NbNi3Si4 (R3) by PBEsol+DMFT => largest lasting moment of a d shell in the paramagnet 0.090 μB, largest instantaneous moment of a d shell 1.706 μB, mass enhancement of the quasiparticles 1.143
CaMg2P2 (P-3m1) by PBEsol => elastic constant C13 30.16 GPa, elastic constant C33 98.76 GPa, elastic constant C44 48.66 GPa, Poisson's ratio (Hill average) 0.206, longitudinal speed of sound in a polycrystal 7.067 km/s, transverse speed of sound in a polycrystal 4.301 km/s
NiPdTi2 (P4mm) by EAM (force field) (remark: doubtful: it relaxed to a cell whose proportions differ from the given one's by over 8%) => bulk modulus 125 GPa
BiIZn (Cmcm), -1.6% strain applied along the [001] axis by r2SCAN+D3(BJ)-ATM => calculated smallest direct gap 0.322 eV